indium(III) phosphide, vacancy–nitrogen defect pair (VIn–NP), charge -3, C3v symmetry, local vibrational mode: the 2nd highest of 2, in a phonon gap by r²SCAN (remark: less sure, as it changed much with one k-point) => share of the mode's kinetic energy (on the defect's N) 0.51, share of the mode's kinetic energy (on an In 2.11 Å from the defect's N, the highest in share of 3 such) 0.13, share of the mode's kinetic energy (on an In 2.11 Å from the defect's N, the 2nd highest in share of 3 such) 0.13, share of the mode's kinetic energy (on an In 2.11 Å from the defect's N, the 3rd highest in share of 3 such) 0.12, angle of the motion from a ⟨111⟩ direction (for the defect's N) 0 degrees
gallium(III) arsenide, vacancy–silicon defect pair (VAs–SiGa), charge 0, Cs symmetry, local vibrational mode: the 3rd highest of 3 by r²SCAN (remark: may lie within the host's longitudinal optical band) => share of the mode's kinetic energy (on the defect's Si) 0.47, share of the mode's kinetic energy (on an As 2.47 Å from the defect's Si) 0.17, share of the mode's kinetic energy (on an As 2.44 Å from the defect's Si, the higher in share of 2 such) 0.07, share of the mode's kinetic energy (on an As 2.44 Å from the defect's Si, the lower in share of 2 such) 0.07, angle of the motion from a ⟨110⟩ direction (for the defect's Si) 15 degrees
wurtzite GaN (P63mc), B on Ga's site next to Sc on Ga's site, charge 0, Cs symmetry, local vibrational mode: the 6th highest of 6, mainly a stretch of N-B, in a phonon gap by r²SCAN => share of the mode's kinetic energy (on the defect's B) 0.52, share of the mode's kinetic energy (on an N 1.75 Å from the defect's B) 0.10, share of the mode's kinetic energy (on an N 1.61 Å from the defect's B) 0.07, share of the mode's kinetic energy (on an N 1.65 Å from the defect's B) 0.06, share of the mode's kinetic energy (on an N 1.64 Å from the defect's B) 0.06, share of the mode's kinetic energy (on a nearby Sc) 0.02
2H-MoS2 (P63/mmc), N on S's site next to Nb on Mo's site, 2H polytype, at the measured lattice, charge -1, Cs symmetry, local vibrational mode: the 3rd highest of 4 by r²SCAN => share of the mode's kinetic energy (on the defect's N) 0.92, share of the mode's kinetic energy (on a Mo 2.01 Å from the defect's N) 0.02, share of the mode's kinetic energy (on a Mo 2.00 Å from the defect's N) 0.02, angle of the motion from the c axis (for the defect's N) 89 degrees
bixbyite In2O3 (Ia-3), Si on In's site next to interstitial O, charge +2, C1 symmetry, local vibrational mode: the 2nd highest of 5, mainly a stretch of O-Si by r²SCAN => share of the mode's kinetic energy (on an O 1.74 Å from the defect's Si) 0.64, share of the mode's kinetic energy (on the defect's Si) 0.22, share of the mode's kinetic energy (on an O 1.91 Å from the defect's Si) 0.03, share of the mode's kinetic energy (on an O 1.77 Å from the defect's Si) 0.02, angle of the motion from a ⟨110⟩ direction (for the defect's Si) 18 degrees
β-gallium(III) oxide, zinc–silicon defect pair (ZnGa–SiGa), charge 0, at a 4-fold site of Ga, C1 symmetry, local vibrational mode: the 2nd highest of 4, mainly a stretch of O-Si by r²SCAN => share of the mode's kinetic energy (on an O 1.65 Å from the defect's Si) 0.41, share of the mode's kinetic energy (on the defect's Si) 0.35, share of the mode's kinetic energy (on an O 1.67 Å from the defect's Si) 0.08
CuAu-I ordered InGaAs2 (P-4m2), vacancy of In next to interstitial H, In and Ga in alternate (001) planes (the real alloy is mostly random), charge -1, Cs symmetry, local vibrational mode: the highest of 3, mainly a stretch of As-H by r²SCAN => share of the mode's kinetic energy (on the defect's H) 0.99, angle of the motion from the c axis (for the defect's H) 58 degrees
4H-SiC (P63mc), Ti on Si's site next to interstitial F, 4H polytype, charge +1, nearly C3v symmetry, local vibrational mode: the only one, mainly a stretch of C-F by r²SCAN (remark: may lie within the host's longitudinal optical band) => share of the mode's kinetic energy (on the defect's F) 0.50, share of the mode's kinetic energy (on a C 1.44 Å from the defect's F) 0.34, angle of the motion from the c axis (for the defect's F) 1 degrees
quartz-type germania, silicon–silicon defect pair (SiGe–SiGe), charge 0, C1 symmetry, local vibrational mode: the 5th highest of 16 by r²SCAN (remark: may lie within the host's longitudinal optical band) => share of the mode's kinetic energy (on an O 1.63 Å from the defect's Si, the highest in share of 3 such) 0.23, share of the mode's kinetic energy (on an O 1.62 Å from the defect's Si) 0.17, share of the mode's kinetic energy (on one of the defect's two Si) 0.14, share of the mode's kinetic energy (on an O 1.63 Å from the defect's Si, the 2nd highest in share of 3 such) 0.13, share of the mode's kinetic energy (on the other of the defect's two Si) 0.06, share of the mode's kinetic energy (on an O 1.63 Å from the defect's Si, the 3rd highest in share of 3 such) 0.05
wurtzite BeO (P63mc), vacancy of Be next to interstitial H, charge -1, Cs symmetry, local vibrational mode: the highest of 3, mainly a stretch of O-H by r²SCAN => share of the mode's kinetic energy (on the defect's H) 0.94, share of the mode's kinetic energy (on an O 1.00 Å from the defect's H) 0.06, angle of the motion from the c axis (for the defect's H) 71 degrees
CaF2 (Fm-3m), interstitial H, charge +1, D2h symmetry, local vibrational mode: the 3rd highest of 3, a bend or wag of H across its bonds to F and F by r²SCAN => share of the mode's kinetic energy (on the defect's H) 0.94, share of the mode's kinetic energy (on an F 1.12 Å from the defect's H) 0.03, share of the mode's kinetic energy (on an F 1.13 Å from the defect's H) 0.03, angle of the motion from a ⟨110⟩ direction (for the defect's H) 0 degrees
cubic Y2O3 (Ia-3), Ca on Y's site next to Si on Y's site, charge 0, C1 symmetry, local vibrational mode: the 2nd highest of 4, mainly a stretch of O-Si by r²SCAN => share of the mode's kinetic energy (on an O 1.69 Å from the defect's Si, the highest in share of 3 such) 0.44, share of the mode's kinetic energy (on the defect's Si) 0.35, share of the mode's kinetic energy (on an O 1.69 Å from the defect's Si, the 2nd highest in share of 3 such) 0.09, share of the mode's kinetic energy (on an O 1.69 Å from the defect's Si, the 3rd highest in share of 3 such) 0.05, angle of the motion from a ⟨110⟩ direction (for the defect's Si) 15 degrees
monoclinic ZrO2 (P21/c), Ge on Zr's site next to Si on Zr's site, charge -2, C1 symmetry, local vibrational mode: the 2nd highest of 3 by r²SCAN (remark: the structure may be metastable in r2SCAN) => share of the mode's kinetic energy (on the defect's Si) 0.32, share of the mode's kinetic energy (on an O 1.64 Å from the defect's Si) 0.32, share of the mode's kinetic energy (on an O 1.63 Å from the defect's Si) 0.26, share of the mode's kinetic energy (on an O 1.68 Å from the defect's Si) 0.04
aluminum nitride, silicon–boron defect pair (SiAl–BAl), charge 0, C1 symmetry, local vibrational mode: the 2nd highest of 3, mostly of atoms other than the defect's B and Si, in a phonon gap by r²SCAN => share of the mode's kinetic energy (on an N 1.60 Å from the defect's B, the highest in share of 3 such) 0.27, share of the mode's kinetic energy (on an N 1.60 Å from the defect's B, the 2nd highest in share of 3 such) 0.18, share of the mode's kinetic energy (on a nearby Al) 0.07, share of the mode's kinetic energy (on an N 1.60 Å from the defect's B, the 3rd highest in share of 3 such) 0.06, share of the mode's kinetic energy (on the defect's B) 0.05
gallium(III) phosphide, hydrogen–oxygen defect pair (H(i)–O(P)), charge 0, C3v symmetry, local vibrational mode: the 2nd highest of 4, shared by the defect's O and H, 2-fold degenerate by r²SCAN (remark: the cell may be too small) => share of the mode's kinetic energy (on the defect's H) 0.54, share of the mode's kinetic energy (on the defect's O) 0.24, share of the mode's kinetic energy (on a nearby P, the highest in share of 3 such) 0.05, share of the mode's kinetic energy (on a nearby P, the 2nd highest in share of 3 such) 0.05, share of the mode's kinetic energy (on a nearby P, the 3rd highest in share of 3 such) 0.05
alpha-aluminum oxide, silicon–carbon defect pair (SiAl–CAl), charge -1, C1 symmetry, local vibrational mode: the 2nd highest of 5 by r²SCAN => share of the mode's kinetic energy (on the defect's Si) 0.39, share of the mode's kinetic energy (on an O 1.60 Å from the defect's Si) 0.33, share of the mode's kinetic energy (on an O 1.61 Å from the defect's Si) 0.18, share of the mode's kinetic energy (on the defect's C) 0.03, angle of the motion from the c axis (for the defect's Si) 87 degrees